Calculated properties

- Ni2MgF6 (space group P42/mnm, tetragonal): r²SCAN theoretical Eg 3.49 eV
- OsWHf (space group Cmcm, orthorhombic): r²SCAN net magnetization 0.00 μB/atom
- Y2LiTeBr5 (space group Pm, monoclinic): rev-vdW-DF2 net magnetization 0.00 μB/atom
- Be2CaN2 (space group I4/mcm, tetragonal): G0W0 from r2SCAN minimum direct gap from r²SCAN-based G₀W₀ 4.47 eV, minimum direct gap minus fundamental gap from G0W0 on top of r2SCAN 0.11 eV
- ZnNa2SiTe4 (space group Pc, monoclinic): HSEsol theoretical smallest direct band-gap energy Eg,dir 2.66 eV, theoretical band gap with SOC 2.30 eV, theoretical density 4.18 g cm⁻³, energy relative to the most stable decomposition products 48 meV per atom
- 10H-SiC (space group P3m1, trigonal): GGA-PBE theoretical smallest direct band-gap energy Eg,dir 1.92 eV [expt.: SiC (3C, F-43m): smallest direct gap = 6.0 eV (298 K)]
- K2NaYBi2 (space group Ibam): r2SCAN+rVV10 net magnetization 0.00 μB/atom
- Ru5HfB (space group P2/m, monoclinic), treated as non-magnetic: r²SCAN V/N 13.4 Å3/atom
- TiFeAs (space group Pnma): GGA-PBE theoretical Eg 0.00 eV
- Li4SmHgTl4 (space group P4/m): r²SCAN V/N 22.0 Å3/atom
- K2NiF5 (space group P4/mmm): HSE highest magnetic moment on any atom 0.85 μ_B, μ0M 0.00 T, lowest energy among non-FM spin configurations, referenced to FM -72 meV per magnetic atom
- Ag3F8 (space group P21/c, monoclinic): r2SCANh E_form -1.20 eV atom⁻¹
- CuKTe (space group P63/mmc, hexagonal): r2SCAN+rVV10 theoretical density 4.56 g cm⁻³, cohesion energy 3.21 eV atom⁻¹
- Nb3LiO6 (space group C2/m, monoclinic): r²SCAN V/N 11.7 Å3/atom
- PbCaO3 (space group Pnma, orthorhombic): r²SCAN (remark: the crystal is unstable) ΔE for O2 release 0.61 eV per molecule
- Li2NCl2 (space group I4/mmm, tetragonal): r²SCAN V/N 17.2 Å3/atom
- Ba2SnPoO6 (space group I4/m): r2SCANh net magnetization 0.00 μB/atom
- P2O2ClF3 (space group P21, monoclinic): r2SCAN+rVV10 theoretical density 2.30 g cm⁻³, energy relative to the most stable decomposition products 54 meV per atom, cohesion energy 4.24 eV atom⁻¹
- FeF4 (space group P21212, orthorhombic): r2SCAN+U E_form -2.07 eV atom⁻¹
- FeCuLaSrO5 (space group P4mm, tetragonal): r2SCAN+U highest magnetic moment on any atom 3.69 μ_B, μ0M 0.00 T, lowest energy among non-FM spin configurations, referenced to FM -124 meV per magnetic atom
- ThSbTe (space group P4/nmm, tetragonal): GGA-PBE V/N 30.2 Å3/atom
- H3Br4O2Cl (space group P1, triclinic): HSE06+D3 theoretical smallest direct band-gap energy Eg,dir 3.45 eV, theoretical density 2.76 g cm⁻³
- SrNa2P2 (space group I4/mmm, tetragonal): HSE theoretical smallest direct band-gap energy Eg,dir 0.71 eV, theoretical density 2.81 g cm⁻³, energy relative to the most stable decomposition products 81 meV per atom
- Os3ThNdSi3 (space group P4/nmm, tetragonal): r²SCAN E_form -0.77 eV atom⁻¹
- CrLu2Rb3O6 (space group C2/m, monoclinic): r²SCAN theoretical Eg 2.69 eV
- matlockite-type SrClF (space group P4/nmm, tetragonal): QSGW with the vertex QP energy gap at the vertex-corrected QSGW level 9.60 eV, smallest direct gap in vertex-corrected quasiparticle self-consistent GW 9.60 eV
- Eu3SnN (space group Pm-3m): r²SCAN bulk modulus 60 GPa
- CdPtSm4 (space group F-43m, cubic): r²SCAN E_form -0.64 eV atom⁻¹
- Mg3N2 (space group P-4m2): r²SCAN net magnetization 0.00 μB/atom
- PdCs2I6 (space group I4/mmm, tetragonal): r2SCAN+rVV10 E_form -0.93 eV atom⁻¹
- InNaK2P2 (space group Ibam, orthorhombic): r²SCAN theoretical density 2.81 g cm⁻³, energy relative to the most stable decomposition products -51 meV per atom, cohesion energy 2.58 eV atom⁻¹ [expt.: InNaK2P2 (phase not stated): density = 2.813 g/cm³ (orthorhombic, X-ray density)]
- OsRb2F6 (space group P-3m1, trigonal): HSE theoretical Eg 2.33 eV